Computed values

crystal & symmetry & method & remark & result \\
\hline
NiMnAl2O6 & No. 146 & HSE06 & the magnetic order is undecided & highest magnetic moment on any atom 2.65 μB; μ0M 0.13 T \\
Cr3Co3C & Fd-3m & r²SCAN & the magnetic order is undecided & highest magnetic moment on any atom 2.14 μB; μ0M 0.74 T; abs(P(EF)) 41 %; energy advantage of parallel spin alignment over the best alternative arrangement -47.9 meV per magnetic atom \\